First-principles data

| formula | symmetry | case | method | valence band maximum below the vacuum level [eV] |
|---|---|---|---|---|
| PbCuAsO4 | P-1 | (011) surface | DFT (r2SCAN) | 4.91 |